According to r2SCAN+rVV10, Nb4SeS7 in P-3m1 has a ρ of 4.69 g/cc, an energy above the convex hull of competing phases of 6 meV per atom, an atomization energy per atom of 5.48 eV/atom and a density of states at the Fermi energy of 0.13 per eV per atom.
According to r2SCAN+U, triclinic Ga2Mg5La10Ge3O29 in P1 has a ρ of 6.54 g/cc and an energy above the convex hull of competing phases of 33 meV per atom.
According to r2SCAN meta-GGA, BaLaPd2 in P21/m has a shear modulus of 15 GPa and an elastic modulus of 40 GPa.
At the r2SCAN+rVV10 level, In7AlAs8 in P-42m shows a total magnetic moment per atom of 0.0 μB/atom.